DFT results

According to r2SCAN, hexagonal Ca2PdCuSb2 (P-6m2, No. 187) has a number of 5p electrons per antimony atom in filled states of 4.4 and a normalized first moment of the occupied Sb 5p projected density of states about EF of -2.40 eV. At the r2SCAN+rVV10 level, hexagonal C3H3InO6 (P63, No. 173) shows a number of 2p electrons per carbon atom in filled states of 1.9, an occupied C 2p band centre relative to the VBM of -5.55 eV, a number of 2p electrons per oxygen atom in filled states of 4.7 and an occupied O 2p band centre relative to the VBM of -2.89 eV. According to r2SCAN, Pd3Ag2Ga (Cmmm) has a number of 4d electrons per palladium atom in filled states of 9.4, a normalized first moment of the occupied Pd 4d projected density of states about EF of -2.79 eV, a number of 4d electrons per silver atom in filled states of 9.8, a normalized first moment of the occupied Ag 4d projected density of states about EF of -4.48 eV, a number of 4s electrons per gallium atom in filled states of 1.2 and a normalized first moment of the occupied Ga 4s projected density of states about EF of -7.13 eV. According to r2SCAN, monoclinic La2Ru2CP2 (C2/m, No. 12) has a number of 5d electrons per lanthanum atom in filled states of 2.1, a number of 4f electrons per lanthanum atom in filled states of 0.2, a normalized first moment of the occupied La 4f projected density of states about EF of -2.09 eV, a number of 4d electrons per ruthenium atom in filled states of 7.2, a normalized first moment of the occupied Ru 4d projected density of states about EF of -3.54 eV and a number of 2p electrons per carbon atom in filled states of 2.9. According to r2SCAN, monoclinic Sc6As2PSe3 (C2/m, No. 12) has a number of 3p electrons per phosphorus atom in filled states of 4.1, a normalized first moment of the occupied P 3p projected density of states about EF of -3.67 eV, a number of 4p electrons per selenium atom in filled states of 4.8 and a normalized first moment of the occupied Se 4p projected density of states about EF of -4.77 eV. At the r2SCAN level, monoclinic CeAgVO5 (C2/c, No. 15) shows a number of 4d electrons per silver atom in filled states of 9.8, an occupied Ag 4d band centre relative to the VBM of -1.44 eV, a number of 5d electrons per cerium atom in filled states of 1.3, an occupied Ce 5d band centre relative to the VBM of -3.36 eV, a number of 4f electrons per cerium atom in filled states of 0.9 and an occupied Ce 4f band centre relative to the VBM of -1.70 eV. According to r2SCAN, Co5AuS8 (F-43m) has a number of 5d electrons per gold atom in filled states of 9.4, a normalized first moment of the occupied Au 5d projected density of states about EF of -4.38 eV, a number of 3d electrons per cobalt atom in filled states of 7.6, a normalized first moment of the occupied Co 3d projected density of states about EF of -1.98 eV, a number of 3p electrons per sulfur atom in filled states of 4.5 and a normalized first moment of the occupied S 3p projected density of states about EF of -4.10 eV. At the r2SCAN level, rhombohedral Mg2PtCu3 (R-3m, No. 166) shows a number of 5d electrons per platinum atom in filled states of 9.3, a normalized first moment of the occupied Pt 5d projected density of states about EF of -3.60 eV, a number of 3d electrons per copper atom in filled states of 9.8 and a normalized first moment of the occupied Cu 3d projected density of states about EF of -3.00 eV. According to r2SCAN, monoclinic Na2ZrS3 (C2/m, No. 12) has a number of 4d electrons per zirconium atom in filled states of 2.5, a number of 3p electrons per sulfur atom in filled states of 4.9 and an occupied S 3p band centre relative to the VBM of -1.75 eV. According to r2SCAN, orthorhombic La4AuGaO (Cmcm, No. 63) has a number of 4s electrons per gallium atom in filled states of 1.2, a normalized first moment of the occupied Ga 4s projected density of states about EF of -5.76 eV, a number of 4p electrons per gallium atom in filled states of 2.3, a normalized first moment of the occupied Ga 4p projected density of states about EF of -1.15 eV, a number of 2p electrons per oxygen atom in filled states of 4.7 and a normalized first moment of the occupied O 2p projected density of states about EF of -5.20 eV. At the r2SCAN level, hexagonal Mg3Rh3Ga2B (P-62m, No. 189) shows a number of 4d electrons per rhodium atom in filled states of 8.5, a normalized first moment of the occupied Rh 4d projected density of states about EF of -2.74 eV, a number of 4s electrons per gallium atom in filled states of 1.4, a normalized first moment of the occupied Ga 4s projected density of states about EF of -6.94 eV, a number of 4p electrons per gallium atom in filled states of 2.8 and a normalized first moment of the occupied Ga 4p projected density of states about EF of -3.23 eV. According to r2SCAN, orthorhombic PdCuAl3 (Cmc21, No. 36) has a number of 4d electrons per palladium atom in filled states of 9.3, a normalized first moment of the occupied Pd 4d projected density of states about EF of -4.68 eV, a number of 3d electrons per copper atom in filled states of 9.7, a normalized first moment of the occupied Cu 3d projected density of states about EF of -4.21 eV, a number of 3p electrons per aluminum atom in filled states of 2.3 and a normalized first moment of the occupied Al 3p projected density of states about EF of -4.65 eV. At the r2SCAN+rVV10 level, monoclinic C18H18S4 (P21/c, No. 14) shows a number of 2p electrons per carbon atom in filled states of 3.1, a number of 1s electrons per hydrogen atom in filled states of 0.7, an occupied H 1s band centre relative to the VBM of -5.75 eV, a number of 3p electrons per sulfur atom in filled states of 4.2 and an occupied S 3p band centre relative to the VBM of -2.41 eV. At the r2SCAN level, rhombohedral Zr2CoAl3 (R-3m, No. 166) shows a number of 4d electrons per zirconium atom in filled states of 3.1, a normalized first moment of the occupied Zr 4d projected density of states about EF of -1.65 eV, a number of 3d electrons per cobalt atom in filled states of 7.8, a normalized first moment of the occupied Co 3d projected density of states about EF of -2.20 eV, a number of 3p electrons per aluminum atom in filled states of 2.4 and a normalized first moment of the occupied Al 3p projected density of states about EF of -3.15 eV. According to r2SCAN, orthorhombic Hf3CuC (Cmcm, No. 63) has a number of 5d electrons per hafnium atom in filled states of 3.0, a normalized first moment of the occupied Hf 5d projected density of states about EF of -2.22 eV, a number of 3d electrons per copper atom in filled states of 9.6, a normalized first moment of the occupied Cu 3d projected density of states about EF of -3.63 eV, a number of 2p electrons per carbon atom in filled states of 3.4 and a normalized first moment of the occupied C 2p projected density of states about EF of -3.33 eV. At the r2SCAN level, tetragonal Ca2LaAg2 (P4/mbm, No. 127) shows a number of 5d electrons per lanthanum atom in filled states of 2.7, a normalized first moment of the occupied La 5d projected density of states about EF of -1.11 eV, a number of 4f electrons per lanthanum atom in filled states of 0.1, a normalized first moment of the occupied La 4f projected density of states about EF of -1.64 eV, a number of 4d electrons per silver atom in filled states of 9.8 and a normalized first moment of the occupied Ag 4d projected density of states about EF of -5.05 eV. According to r2SCAN+rVV10, monoclinic Sr3Ca2YTe6 (C2/m, No. 12) has a number of 4d electrons per yttrium atom in filled states of 2.1, a number of 5s electrons per tellurium atom in filled states of 1.8, a normalized first moment of the occupied Te 5s projected density of states about EF of -12.25 eV, a number of 5p electrons per tellurium atom in filled states of 5.2 and a normalized first moment of the occupied Te 5p projected density of states about EF of -3.83 eV. At the r2SCAN+rVV10 level, monoclinic C4H14I6N2Pb (P21/c, No. 14) shows a number of 6p electrons per lead atom in filled states of 1.6, an occupied Pb 6p band centre relative to the VBM of -3.15 eV, a number of 2p electrons per carbon atom in filled states of 3.0, an occupied C 2p band centre relative to the VBM of -5.72 eV, a number of 5p electrons per iodine atom in filled states of 5.3 and an occupied I 5p band centre relative to the VBM of -1.37 eV. At the r2SCAN level, trigonal CaIrSiO6 (P-31c, No. 163) shows a number of 5d electrons per iridium atom in filled states of 6.1, an occupied Ir 5d band centre relative to the VBM of -4.78 eV, a number of 3p electrons per silicon atom in filled states of 0.8, an occupied Si 3p band centre relative to the VBM of -5.47 eV, a number of 2p electrons per oxygen atom in filled states of 5.0 and an occupied O 2p band centre relative to the VBM of -3.39 eV. At the r2SCAN level, tetragonal Zr2Pd2Ag2InAl (P-4m2, No. 115) shows a number of 4d electrons per zirconium atom in filled states of 3.1, a normalized first moment of the occupied Zr 4d projected density of states about EF of -2.37 eV, a number of 4d electrons per palladium atom in filled states of 9.2, a normalized first moment of the occupied Pd 4d projected density of states about EF of -3.44 eV, a number of 4d electrons per silver atom in filled states of 9.7 and a normalized first moment of the occupied Ag 4d projected density of states about EF of -5.62 eV. According to r2SCAN, monoclinic CaEu(CN2)Cl2 (Cm, No. 8) has a number of 5d electrons per europium atom in filled states of 0.9, an occupied Eu 5d band centre relative to the VBM of -6.25 eV, a number of 4f electrons per europium atom in filled states of 7.0, an occupied Eu 4f band centre relative to the VBM of -0.11 eV, a number of 2p electrons per carbon atom in filled states of 1.9 and an occupied C 2p band centre relative to the VBM of -7.77 eV. At the r2SCAN level, BaAu6Ge4 (P1) shows a number of 5p electrons per barium atom in filled states of 6.0, a normalized first moment of the occupied Ba 5p projected density of states about EF of -13.92 eV, a number of 5d electrons per gold atom in filled states of 9.6, a normalized first moment of the occupied Au 5d projected density of states about EF of -4.92 eV, a number of 4s electrons per germanium atom in filled states of 1.7 and a normalized first moment of the occupied Ge 4s projected density of states about EF of -8.53 eV. At the r2SCAN level, 6H-ZnSe shows a number of 3d electrons per zinc atom in filled states of 10, an occupied Zn 3d band centre relative to the VBM of -6.41 eV, a number of 4p electrons per selenium atom in filled states of 5.2 and an occupied Se 4p band centre relative to the VBM of -2.49 eV. According to r2SCAN+rVV10, orthorhombic Ag3Cl3F (Cmcm, No. 63) has a number of 4d electrons per silver atom in filled states of 9.7, a normalized first moment of the occupied Ag 4d projected density of states about EF of -2.52 eV, a number of 3p electrons per chlorine atom in filled states of 5.5, a normalized first moment of the occupied Cl 3p projected density of states about EF of -3.32 eV, a number of 2p electrons per fluorine atom in filled states of 5.7 and a normalized first moment of the occupied F 2p projected density of states about EF of -3.45 eV.